First-principles data

OH-terminated amorphous Al2O3 (7.2 OH nm⁻²), C atom (bonded to 3 H and O; one of 4 alike) of intact adsorbed Hf(OMe)4, surface coverage 0.90 nm⁻²
functional: PBEsol ΔSCF on r²SCAN+rVV10 geometries
remark: its lab check passed, but had no case like this; one small patch, and a learned potential made the glass; the surface is metastable, as it has a lower form; partly dissociated, with a bond stretched by over 18%; a bond of the surface opens
core-level C 1s binding energy (from the vacuum level of the adsorbate-free surface, calibrated to one measured line): 291.27 eV